Calculated properties

r2SCAN run on LiTaIr2 (space group Fm-3m) finished: D_calc = 16.62 g/cm³, energy above the convex hull of competing phases = -134 meV/atom, crystal binding energy relative to isolated atoms = 6.62 eV per atom, DOS at EF = 0.05 per eV per atom
r2SCAN run on LaGaO (space group P4/nmm) finished: D_calc = 5.53 g/cm³, crystal binding energy relative to isolated atoms = 5.37 eV per atom, DOS at EF = 0.335 per eV per atom
r2SCAN+rVV10 run on Ge4O3F9 (space group R3) finished: D_calc = 4.30 g/cm³, energy above the convex hull of competing phases = 153 meV/atom, crystal binding energy relative to isolated atoms = 4.26 eV per atom, DOS at EF = 0.02 per eV per atom
r2SCAN+U run on Ca2ZnFeSi4O12 (space group C2) finished: D_calc = 3.75 g/cm³, energy above the convex hull of competing phases = 6 meV/atom
r2SCAN run on Sc3WN (space group Pm-3m) finished: D_calc = 6.56 g/cm³, energy above the convex hull of competing phases = 399 meV/atom, crystal binding energy relative to isolated atoms = 5.45 eV per atom, DOS at EF = 1.05 per eV per atom
r2SCAN run on MgTiTaN3 (space group P-6m2) finished: D_calc = 8.14 g/cm³, energy above the convex hull of competing phases = 54 meV/atom, crystal binding energy relative to isolated atoms = 6.29 eV per atom, DOS at EF = 0.36 per eV per atom
r2SCAN run on Zr3Cu5ZnIn (space group R3m) finished: D_calc = 8.04 g/cm³, energy above the convex hull of competing phases = 65 meV/atom, crystal binding energy relative to isolated atoms = 4.25 eV per atom, DOS at EF = 0.61 per eV per atom
r2SCAN+rVV10 run on Ti2PTe2 (space group R-3m) finished: D_calc = 5.73 g/cm³, energy above the convex hull of competing phases = -12 meV/atom, crystal binding energy relative to isolated atoms = 4.72 eV per atom, DOS at EF = 0.40 per eV per atom
rev-vdW-DF2 run on SrWON2 (space group Amm2) finished: D_calc = 8.00 g/cm³, energy above the convex hull of competing phases = 61 meV/atom
r2SCAN+rVV10 run on TlPF6 (space group P63/mmc) finished: D_calc = 5.09 g/cm³, energy above the convex hull of competing phases = 7 meV/atom, crystal binding energy relative to isolated atoms = 4.11 eV per atom [lab value: TlPF6 (phase not stated): density 4.6 g/cm³ (298 K)]
r2SCAN run on rutile GeO2 (space group P42/mnm) finished: D_calc = 6.19 g/cm³, energy above the convex hull of competing phases = -471 meV/atom, crystal binding energy relative to isolated atoms = 4.97 eV per atom [lab value: density 6.28 g/cm³ (tetragonal, single crystal), cohesive energy 340.9 kcal/mol (rutile)]
r2SCAN run on CaZn2N2 (space group P-3m1) finished: D_calc = 5.39 g/cm³, energy above the convex hull of competing phases = -95 meV/atom, crystal binding energy relative to isolated atoms = 3.47 eV per atom
r2SCAN+rVV10 run on VReS4 (space group Pbcm) finished: D_calc = 5.84 g/cm³, energy above the convex hull of competing phases = -55 meV/atom, crystal binding energy relative to isolated atoms = 5.13 eV per atom
r2SCAN run on ScMo3B8 (space group P6/mmm) finished: D_calc = 6.52 g/cm³, energy above the convex hull of competing phases = 91 meV/atom, crystal binding energy relative to isolated atoms = 6.39 eV per atom, DOS at EF = 0.31 per eV per atom
r2SCAN+U run on Ba3HgCo2O6 (space group C2) finished: D_calc = 6.47 g/cm³
r2SCAN run on Mg5Ga6O14 (space group Pmma) finished: D_calc = 5.01 g/cm³, energy above the convex hull of competing phases = 33 meV/atom, crystal binding energy relative to isolated atoms = 5.07 eV per atom
r2SCAN+D4 run on Nb3TeI7 (space group P6_3mc) finished: D_calc = 5.95 g/cm³, energy above the convex hull of competing phases = -41 meV/atom
r2SCAN+rVV10 run on cesium oxide (space group Pn-3m) finished: D_calc = 3.63 g/cm³, energy above the convex hull of competing phases = 344 meV/atom, crystal binding energy relative to isolated atoms = 2.32 eV per atom [lab value: Cs2O (R-3m): density 4.65 g/cm³; Cs2O (hexagonal, R-3m): cohesive energy 2.4995 eV per atom (0 K)]
r2SCAN+rVV10 run on HgZnSiSe4 (space group I-4) finished: D_calc = 5.93 g/cm³, crystal binding energy relative to isolated atoms = 3.10 eV per atom
r2SCAN run on Hf3ZrNb2Al2 (space group Pm) finished: D_calc = 9.26 g/cm³, energy above the convex hull of competing phases = 37 meV/atom, crystal binding energy relative to isolated atoms = 5.85 eV per atom, DOS at EF = 0.70 per eV per atom
r2SCAN run on Mg7Mn3V3O13 (space group R3) finished: D_calc = 4.55 g/cm³, energy above the convex hull of competing phases = 66 meV/atom, crystal binding energy relative to isolated atoms = 5.33 eV per atom
PBEsol run on Mg2Ni9Ge7 (space group P-3m1) finished: D_calc = 7.14 g/cm³, energy above the convex hull of competing phases = 55 meV/atom, DOS at EF = 0.50 per eV per atom
r2SCAN+rVV10 run on MgNbRuIn (space group F-43m) finished: D_calc = 8.28 g/cm³, energy above the convex hull of competing phases = 73 meV/atom, crystal binding energy relative to isolated atoms = 4.66 eV per atom
r2SCAN+rVV10 run on NaSbTeO6 (space group P321) finished: D_calc = 5.66 g/cm³, energy above the convex hull of competing phases = 28 meV/atom, crystal binding energy relative to isolated atoms = 4.11 eV per atom
r2SCAN+rVV10 run on Tl2PtAs4Se8 (space group P-1) finished: D_calc = 6.33 g/cm³, crystal binding energy relative to isolated atoms = 3.21 eV per atom
r2SCAN run on BePO2N (space group Cc) finished: D_calc = 2.81 g/cm³, energy above the convex hull of competing phases = -25 meV/atom, crystal binding energy relative to isolated atoms = 5.61 eV per atom
r2SCAN+rVV10 run on PtTe (space group R-3m) finished: D_calc = 11.66 g/cm³, energy above the convex hull of competing phases = -9 meV/atom, crystal binding energy relative to isolated atoms = 4.64 eV per atom, DOS at EF = 0.44 per eV per atom
r2SCAN run on MgCo2P2 (space group I4/mmm) finished: D_calc = 5.33 g/cm³, crystal binding energy relative to isolated atoms = 4.17 eV per atom, DOS at EF = 0.328 per eV per atom
r2SCAN run on Ga4OSe4 (space group Amm2) finished: D_calc = 4.67 g/cm³, energy above the convex hull of competing phases = 55 meV/atom, crystal binding energy relative to isolated atoms = 3.60 eV per atom
r2SCAN run on Fe4CoAlSi4 (space group R3m) finished: D_calc = 6.78 g/cm³, energy above the convex hull of competing phases = 27 meV/atom, crystal binding energy relative to isolated atoms = 4.88 eV per atom, DOS at EF = 0.27 per eV per atom
r2SCAN run on Sr2AuSi3 (space group Fmmm) finished: D_calc = 5.36 g/cm³, energy above the convex hull of competing phases = -79 meV/atom, crystal binding energy relative to isolated atoms = 4.19 eV per atom, DOS at EF = 0.11 per eV per atom
r2SCAN run on LaSeS (space group Pnma) finished: D_calc = 5.62 g/cm³, energy above the convex hull of competing phases = 9 meV/atom, crystal binding energy relative to isolated atoms = 5.23 eV per atom